First-principles data

formula; system; theory; remark; mean ICOHP for H-Ge pairs where the added H binds to 1 Ge [eV]
Si0.5Ge0.5(100)-(2×1), with one H on each dimer atom, after adsorbing 2.4 HCl per nm²; 1.23 nm² cell; r2SCAN+rVV10; "a rebuilt layer, which a real surface needn't reach; from a provisional projection; one random arrangement of the alloy"; -5.95